[r²SCAN on HSE06 geometries] 3C-SiC, Cl replacing C, 3C polytype, charge +2, spin 1/2, about Td symmetry, nucleus: C with 4 Si at 1.88 to 1.89 Å, 5.25 Å from the atom with the most spin, mean of 4 alike (remark: the cell is far too small for this state; in a test radical the isotropic part was over 25% off the all-electron value): A_iso(¹³C) = 11.2 MHz, ¹³C anisotropic hyperfine parameter b (A∥ = a + 2b) = 0.02 MHz